Simulation summary

At the r2SCAN+rVV10 with HSE06 band edges level, Pnnm In4Se3(010) on Fm-3m LiF(100) shows a valence band offset E_v(film) − E_v(substrate) of 4.99 eV and a conduction band offset E_c(film) − E_c(substrate) of -6.24 eV.